CCHCHCCC(a) → CCHCHCC(a) + C(a) on the ruthenium (10-11) surface was studied in optB88-vdW//rev-vdW-DF2 (remark: not checked against measurements), where its reaction energy (each species adsorbed separately) equals -0.30 eV.